OH-terminated α-cristobalite SiO2(101) with 4.9 single Si-OH groups per nm², band of the free N-H stretch of hydrogen-bonded NH2 bonded to Mo (one mode per cell) at the reacting site after the step O-MoOCl3* + NH3 → O-MoOCl2(NH2)* + HCl (earlier: MoOCl4 binds at O-H and loses Cl as HCl), 1.6 nm² cell | rev-vdW-DF2 (remark: not checked against measurements; the product may have lower forms) | infrared intensity (per cell, field normal to the surface) 21 km/mol
Sb-doped MgZnO2 (Pmc2₁), 12.5% Sb_Zn, 2.6×10²¹ cm⁻³, ordered alloy, periodic array of neutral dopants, at the undoped r2SCAN lattice, site symmetry m, no spin-orbit coupling | DFT-r2SCAN (remark: not checked against measurements; the host is distorted throughout the cell; another form is close in energy, and other methods may prefer it) | calculated mean energy of the lowest majority-spin impurity band in the gap (above the valence band edge) 0.96 eV | calculated bottom of the lowest majority-spin impurity band in the gap (above the valence band edge) 0.63 eV | calculated top of the lowest majority-spin impurity band in the gap (above the valence band edge) 1.06 eV | filling of the lowest majority-spin impurity band in the gap 100 % | share on Sb of the lowest majority-spin impurity band in the gap 23 % | share on Sb's neighbors of the lowest majority-spin impurity band in the gap 60 %
alpha-Al2O3 [R-3c], (H(i)–Ca(Al)) defect complex, charge 0, atom: Ca with 6 O at 2.07 to 2.37 Å, part of the defect | PBEsol ΔSCF on r²SCAN geometries (remark: such values missed their lab check, which had only other elements) | core-level Ca 2p binding-energy shift (relative to Ca on Al's site at charge -1) 0.67 eV
the reaction Si2H6* → SiH3SiH2* + H* on Si-terminated tetragonal WSi2(112) precovered with 4.8 CH3 per nm², 1.24 nm² cell | RPBE//rev-vdW-DF2 | energy of the transition state relative to the gas-phase reactant 1.59 eV | energy of the transition state less that on the clean surface, both relative to the gas 0.99 eV
reaction Al(CH3CH(CH2)CH3)3(g) + Ru(EtCp)2(g) → RuAl(s) + 7/4 EtCpH(g) + 3 CH3C(CH2)CH3(g) + 7/8 C2H4(g), EtCpH: 1-ethylcyclopentadiene | ωB97M-V with measured sublimation enthalpies and rev-vdW-DF2's formation energy of the solid (remark: this method missed its lab check) | reaction enthalpy at 298 K 1.30 eV
a-InZnO (In:Zn = 2:1), O atom (bonded to 3 In and 1 Zn; 2.92 Å from the defect) at an O vacancy (charge +2; the missing O was bonded to 4 In; nearest metals In at 2.3 Å, In at 2.4 Å, In at 2.5 Å, In at 2.8 Å and Zn at 3.4 Å) | HSE06 on r²SCAN geometries (remark: such values missed their lab check; a learned potential made the glass; the sign means little, as η is near 1) | quadrupole coupling C_Q of ¹⁷O 3.34 MHz
MFM capacitor at 0 V (ferroelectric: tetragonal P4mm BaTiO3 (001), both electrodes: Pt (001)), 17 cation planes thick, ending in TiO2, fcc Pt strained to fit the film, abrupt single-domain model, with Al in place of all the outermost cations at its top interface, polarized toward the top interface, reached by spontaneous reversal from the opposite polarity | PBEsol on r²SCAN+rVV10 geometries (remark: the same calculation in HSE06 missed its lab check; carriers spilled into the film in r2SCAN+rVV10, so barriers and fields reflect a pinned band edge, not the interface) | electron barrier (interface that the polarization points away from) 0.22 eV | electron barrier (interface that the polarization points toward) -0.21 eV | hole barrier (interface that the polarization points away from) 1.59 eV | hole barrier (interface that the polarization points toward) 2.02 eV
diffusion of the pair of substitutional Mn and a vacancy on Si sites along the (114)[1-10] symmetric tilt grain boundary in C11b MoSi2 | RPBE (remark: not checked against measurements) | migration barrier (along [1-10]) 1.92 eV
a-HfO2 and a-SiO2 between two TiN(001) electrodes (+1.7 O/nm²), added F atom (bonded to 2 Hf at 2.04 to 2.23 Å and 1 Ti at 2.25 Å; 2.1 Å into the amorphous HfO2 from the electrode's outer plane) at F on O's site (2.1 Å into the amorphous HfO2 from the electrode's outer plane) in a stack | r²SCAN ΔSCF (remark: atoms' shifts narrowly missed their lab check; one small model of the interface; the stack has a lower, rebuilt form; the oxide's binding energies are probably too high) | core-level F 1s binding energy (from the Fermi level, calibrated to one measured line) 687.11 eV
a-GaZnO (Ga:Zn = 5:1), Ga atom (neighbours O at 1.83, 1.83, 1.87 and 1.90 Å; nearest metal Ga at 2.89 Å; 3.46 Å from the defect) at interstitial H (charge +1; as a hydroxyl; nearest metals Ga at 2.3 Å, Ga at 2.4 Å, Ga at 2.6 Å, Zn at 2.6 Å and Ga at 3.1 Å) | r²SCAN ΔSCF (remark: not checked against measurements; a learned potential made the glass; without the cell's charged background, about 0.2 eV higher per unit of positive charge) | core-level Ga 2p binding-energy shift (relative to its element's mean in the defect-free film) 0.63 eV
bare Ge(111), with adatoms and rest atoms (2×2), etch step CH3Cl(g) → CH3 (on 1 Ge) + Cl (on 1 Ge) (CH3Cl breaking its C-Cl bond), 1.66 nm² cell | r²SCAN+rVV10 | Cl-C distance at the transition state (a bond that the reaction breaks) 2.19 Å | lower bound on the transition state's imaginary frequency 432 cm-1
α-GaN, (O(N)–Fe(Ga)) defect complex, charge +1, spin 5/2, about Cs symmetry, nucleus: Ga with 4 N at 1.94 to 1.96 Å, 3.17 Å from the atom with the most spin, mean of 2 alike | PBEsol on HSE06 geometries (remark: the isotropic part lacks core polarization) | isotropic ⁶⁹Ga hyperfine coupling a 8.19 MHz | axial ⁶⁹Ga hyperfine coupling b (A∥ = a + 2b) 1.39 MHz
Mg_2/Si(100)-p(2×2), clean, asymmetric dimers, lowest form found, unreacted with the surface | HSE06+D3(BJ)//r²SCAN+rVV10 (remark: the same calculation in r2SCAN+rVV10 missed its lab check) | binding energy per atom against free atoms (positive if bound) 1.96 eV
rock salt MgO, point defect Os(Mg), net spin 2 μB at charge +2 and 1 μB at charge +1 | DFT-HSE06 (remark: the carrier changes its orbital on the way; from an extrapolated curve; such barriers missed their lab check, and real ones can be far lower) | classical capture barrier from the configuration-coordinate curves (electron capture at charge +2) 1.80 eV | classical capture barrier from the configuration-coordinate curves (hole capture at charge +1) 0.37 eV
InGaZnO4 (indium gallium zinc oxide) [P2/m], (V(Ga)–Zn(Ga)) defect complex, with its cations ordered, net spin 3 μB at charge +1 and 2 μB at charge 0, in a metastable form at charge +1 | DFT-HSE06 (remark: the same atoms are lower as another defect; such energies were too low in their lab check) | vertical emission energy if radiative (electron capture at charge +1) 1.60 eV | vertical photoionization energy (hole release from charge +1) 1.42 eV
wurtzite GaN with 16.7% Sr and 16.7% Sn on the cation sublattice, stress-free, one quasi-random Ga32Sr8Sn8N48 cell | DFT (LDA) (remark: not checked against measurements; the gap is narrow, which makes responses unsure; linear only in small strains) | longitudinal sound speed along c at open circuit 6.39 km/s